First-principles data

| compound | space group | functional | remark | calculated band gap [eV] |
|---|---|---|---|---|
| BiSb$_3$Se$_2$Te$_2$S$_2$ | Cm, no. 8 | HSE06@PBE | doubtful: the step to a band edge, which was taken from another method's bands, may not hold here | 0.19 |